DFT results

Q: What does r²SCAN give for tetragonal Ti₂Pt₂Cu₂ZnAl (P4̄m2)?
A: The occupation n_3d per Zn atom is 10, the band center ε_3d − E_F of occupied Zn states is -7.41 eV, the occupation n_3p per Al atom is 2.7 and the band center ε_3p − E_F of occupied Al states is -3.74 eV.